Simulation summary

1. NaTa12Nb4W5Se2 (P4/mmm): r2SCAN meta-GGA shear modulus 50 GPa, Young's modulus 136 GPa
2. HgAl<sub>2</sub>S<sub>4</sub> (P-42c, no. 112): r2SCAN+rVV10 shear modulus 23 GPa, Young's modulus 58 GPa
3. Na3O(N3) (P4/mbm): r2SCAN+rVV10 shear modulus 11 GPa, Young's modulus 30 GPa
4. WReC (P63mc): r2SCAN meta-GGA shear modulus 174 GPa, Young's modulus 453 GPa